formula & space group & system & method & result & measured \\
\hline
Mg$_{3}$ZrPt$_{4}$ & Pmma, no. 51 & - & r²SCAN & electron occupation of the 4d subshell per zirconium atom 3.1; occupied Zr 4d band center relative to the Fermi level -3.40 eV; electron occupation of the 5d subshell per platinum atom 9.2; occupied Pt 5d band center relative to the Fermi level -3.64 eV & - \\
Cs$_{2}$USb$_{2}$S$_{6}$ & C2/m, no. 12 & - & r2SCAN+rVV10 shifted to the HSE06 gap & calculated absorption onset energy minus bandgap 0.32 eV; photon energy hν at the 10 per micron onset of direct absorption 2.15 eV; absorption coefficient at 589 nm from direct transitions 4.7 per μm; photovoltaic efficiency limit of a 0.5 μm film from direct optical transitions 19.0 % & - \\
Ca$_{3}$Ni$_{6}$Si$_{2}$ & Im$\bar{3}$m, no. 229 & - & r²SCAN & shear elastic modulus 59.5 GPa; E 150 GPa; Poisson's ratio 0.26; crystal density 5.21 g/cm^3; hydrostatic bulk modulus 105 GPa; universal anisotropy index A^U 0.22 & - \\
LiCoF$_{6}$ & P$\bar{1}$, no. 2 & - & r2SCAN+U shifted to the HSE06 gap & refractive index at 589 nm for light polarized at 14° to b 2.10; refractive index (589 nm, 14° from c) 2.13; index of refraction at 589 nm along a principal axis tilted 47° from a 2.16 & - \\
alpha-thorium & - & - & r²SCAN & plasma energy 7.15 eV; Fermi-surface rms average of v$_{F}$ 7.28 ×10⁵ m/s; product of resistivity and mean free path 7.32 ×10⁻¹⁶ Ω m² & - \\
gadolinium(II) chloride & R3m, no. 160 & - & r2SCAN+rVV10 shifted to the HSE06 gap & static refractive index n(0) 2.29; ε$_{inf}$ 5.24; real refractive index (589 nm) 2.76; long-wavelength Δn 0.489; Δn at 589 nm 1.037; photon energy hν at the 1 per micron onset of direct absorption 1.75 eV & - \\
Ta$_{5}$SnB$_{2}$ & I4/mcm, no. 140 & 119Sn Mössbauer resonance & r²SCAN & tin isomer shift referenced to SnO$_{2}$ or CaSnO$_{3}$ 1.48 mm/s; Sn quadrupole splitting -0.49 mm/s; electric field gradient V$_{zz}$ at Sn 5.90 ×10²¹ V/m²; η of the EFG at Sn 0.00 & - \\
CuCo11O16 & P2/m & - & r2SCAN+U & density of states effective mass for electrons 5.7 m_e; effective density of states in the conduction band at room temperature 3.4e+20 cm^-3; energy of the next same-spin conduction band above the lowest conduction band 0.04 eV; effective mass (holes) 5.3 m_e; valence-band density-of-states effective mass 5.0 m_e; 300 K effective density of valence-band states N$_{V}$ 2.8e+20 cm^-3 & - \\
MgCo$_{2}$V$_{2}$O$_{8}$ & C2/m, no. 12 & - & r2SCAN+U & ΔE$_{hull}$ 19 meV/atom; crystal density 4.32 g/cm^3 & - \\
Cu$_{5}$Au$_{6}$Ga & Immm, no. 71 & - & r²SCAN & optical absorption per unit volume of a small spherical particle in water between 400 and 700 nm 29 μm²/μm³; optical absorption per unit volume of a small spherical particle in water between 700 and 1350 nm 1.1 μm²/μm³ & - \\
CePu$_{2}$O$_{4}$ & Fd$\bar{3}$m, no. 227 & - & HSE06 & calculated electronic band gap 0.00 eV & - \\
AgZr$_{2}$Se$_{4}$ & Fd$\bar{3}$m, no. 227 & - & r2SCAN+rVV10 & ΔH$_{f}$ -1.25 eV/atom & - \\
TlPHSe$_{3}$ & C2/m, no. 12 & - & r2SCAN+rVV10 & electron occupation of the 4p subshell per selenium atom 4.4; selenium 4p band centre (filled states only, valence band top at zero) -2.52 eV & - \\
Hf$_{2}$CAs & R3m, no. 160 & - & r²SCAN & average Bader volume of Hf 12.8 Å3; average Bader volume of C 14.9 Å3; average Bader volume of As 22.9 Å3 & - \\
K2Zn4Mn2Si4O15 & Imm2 & - & HSE06 & calculated minimum direct energy gap 3.25 eV & - \\
Mg$_{2}$In & Pmmn, no. 59 & - & r²SCAN & width of the photon-energy range with hyperbolic dispersion 0.00 eV; average interband ε₂ between 800 and 2500 nm 45 & - \\
CsMgAuS$_{2}$ & Cmme, no. 67 & - & r2SCAN+rVV10 & electron occupation of the 5p subshell per cesium atom 6.0; cesium 5p band centre (filled states only, valence band top at zero) -8.34 eV; electron occupation of the 5d subshell per gold atom 9.6; gold 5d band centre (filled states only, valence band top at zero) -3.20 eV; electron occupation of the 3p subshell per sulfur atom 5.2; sulfur 3p band centre (filled states only, valence band top at zero) -2.38 eV & - \\
Tl$_{2}$UPuBr$_{8}$ & P2/m, no. 10 & - & r2SCAN+U & net magnetization 0.67 μB per atom & - \\
ZnHf4N3 & P63/mmc & - & r²SCAN & colour parameter L* 81; a* 2; b* value -1; CIELAB chroma C* 2 & - \\
MgCuSn$_{2}$P$_{4}$ & I$\bar{4}$, no. 82 & - & r²SCAN & occupied P 3p band center relative to the Fermi level -2.56 eV & - \\
RbLiTcCl$_{6}$ & P$\bar{3}$1c, no. 163 & - & r2SCAN+rVV10 & ΔE$_{hull}$ 57 meV/atom; E$_{coh}$ per atom 3.49 eV/atom; crystal density 2.65 g/cm^3 & - \\
FeNi$_{3}$ & Pmmm, no. 47 & - & r²SCAN & μ_Fe 3.05 μB & Fe0.25Ni0.75 (Pm-3m): ordered moment 3.1 μB (single crystal, for Fe, 300 K, atomically ordered, neutron scattering) \\
La3CF5 & C2/c & - & r²SCAN & La–C nearest-neighbor distance 2.31 angstrom; La–F nearest-neighbor distance 2.50 angstrom & - \\
TiPt$_{12}$Ga$_{3}$ & P4/mmm, no. 123 & - & r²SCAN & volume per atom 15.0 Å³ per atom & - \\